With binary-encounter-Bethe (BEB) theory on G0W0 levels//ωB97X-D3(BJ), we obtain for gaseous Mo(vtms)(CO)4 (name: tetracarbonyl(vinyltrimethylsilane)molybdenum) (remark: not checked against measurements; a structure keeps a stray imaginary mode) a maximum total EI cross section of 36.7 Å² and an electron ionization (EI) cross-section peak energy of 76 eV. Calculations on gaseous BOF (name: fluorooxoboron) with binary-encounter-Bethe (BEB) theory on G0W0 levels//ωB97X-D3(BJ) (remark: this method missed its lab check) yield a maximum total EI cross section of 4.08 Å². Calculations on gaseous Ir(C2H4)2 (name: bis(ethylene)iridium) with binary-encounter-Bethe (BEB) theory on G0W0 levels//ωB97X-D3(BJ) (remark: not checked against measurements) yield a maximum total EI cross section of 20.2 Å² and an electron ionization (EI) cross-section peak energy of 68 eV. Calculations on gaseous PtHMe(cod) (name: (1,5-cyclooctadiene)hydrido(methyl)platinum) with binary-encounter-Bethe (BEB) theory on Hartree-Fock orbitals with an ωB97M-V threshold (remark: not checked against measurements) yield a maximum total EI cross section of 28.3 Å² and an electron ionization (EI) cross-section peak energy of 75 eV. Calculations on gaseous CoOCl2 (name: dichlorooxocobalt) with binary-encounter-Bethe (BEB) theory on G0W0 levels//ωB97X-D3(BJ) (remark: not checked against measurements) yield a maximum total EI cross section of 10.7 Å² and an electron ionization (EI) cross-section peak energy of 88 eV. Calculations on gaseous CH2SH (name: sulfanylmethyl radical) with binary-encounter-Bethe (BEB) theory on G0W0 levels//ωB97X-D3(BJ) (remark: this method missed its lab check) yield a maximum total EI cross section of 7.22 Å². With binary-encounter-Bethe (BEB) theory on G0W0 levels//ωB97X-D3(BJ), we obtain for gaseous Mg(SMe)2 (name: bis(methanethiolato)magnesium) (remark: this method missed its lab check) a maximum total EI cross section of 18.0 Å². With binary-encounter-Bethe (BEB) theory on Hartree-Fock orbitals with an ωB97M-V threshold, we obtain for gaseous ScF (name: scandium monofluoride) (remark: not checked against measurements; its ionization threshold is unsure; spin-contaminated) a maximum total EI cross section of 5.90 Å² and an electron ionization (EI) cross-section peak energy of 58 eV. With binary-encounter-Bethe (BEB) theory on Hartree-Fock orbitals with an ωB97M-V threshold, we obtain for gaseous GaMe(nPr) (name: methyl(propyl)gallium) (remark: this method missed its lab check) a maximum total EI cross section of 14.6 Å². Calculations on gaseous [InCl3]2 (name: indium trichloride dimer) with binary-encounter-Bethe (BEB) theory on Hartree-Fock orbitals with an ωB97M-V threshold (remark: this method missed its lab check) yield a maximum total EI cross section of 23.7 Å². Calculations on gaseous SiMe3(NHSiMe3) (name: hexamethyldisilazane (HMDS)) with binary-encounter-Bethe (BEB) theory on Hartree-Fock orbitals with an ωB97M-V threshold (remark: this method missed its lab check) yield a maximum total EI cross section of 25.7 Å². With binary-encounter-Bethe (BEB) theory on G0W0 levels//ωB97X-D3(BJ), we obtain for gaseous dmp (name: 3-dimethylaminopropyl radical) (remark: this method missed its lab check) a maximum total EI cross section of 17.3 Å². Calculations on gaseous Fe(CO)3(py) (name: tricarbonyl(pyridine)iron) with binary-encounter-Bethe (BEB) theory on Hartree-Fock orbitals with an ωB97M-V threshold (remark: not checked against measurements) yield a maximum total EI cross section of 21.8 Å² and an electron ionization (EI) cross-section peak energy of 90 eV. Calculations on gaseous WF6(PMe3) (name: hexafluoro(trimethylphosphine)tungsten) with binary-encounter-Bethe (BEB) theory on G0W0 levels//ωB97X-D3(BJ) (remark: not checked against measurements) yield a maximum total EI cross section of 23.3 Å² and an electron ionization (EI) cross-section peak energy of 94 eV. With binary-encounter-Bethe (BEB) theory on Hartree-Fock orbitals with an ωB97M-V threshold, we obtain for gaseous PH2(OEt) (name: ethoxyphosphine) (remark: this method missed its lab check) a maximum total EI cross section of 10.6 Å². Calculations on gaseous NbOF2 (name: difluorooxoniobium) with binary-encounter-Bethe (BEB) theory on G0W0 levels//ωB97X-D3(BJ) (remark: not checked against measurements) yield a maximum total EI cross section of 8.21 Å² and an electron ionization (EI) cross-section peak energy of 100 eV.